Simulation summary

1. chalcostibite CuSbS2 (Pnma), -1.6% biaxial strain in the (001) plane: PBEsol calculated minimum vertical band gap 1.055 eV [measured: unstrained CuSbS2 (Pnma): smallest direct gap 1.6 eV (300 K, optical absorption)]
2. H2SO4 (C2/c), at 6 GPa: DD-r²SCANH calculated energy band gap 11.38 eV
3. Sc2ZnGeO6 (R3): optB86b-vdW V/N 11.0 Å^3/atom
4. GaAlSe3 (R32): PBEsol C44 24.04 GPa, polycrystalline Poisson's ratio ν (Hill average) 0.322, aggregate compressional wave velocity V_P 4.716 km s⁻¹, polycrystalline shear wave velocity 2.415 km s⁻¹, Debye temperature from elastic constants 292.7 K